Calculated properties

[LDA] hcp palladium (remark: without LO-TO splitting): highest Γ-point phonon frequency = 232 cm-1
[PBEsol] Sc2Ni2Sn (Cmmm) (remark: without LO-TO splitting): highest Γ-point phonon frequency = 238 cm-1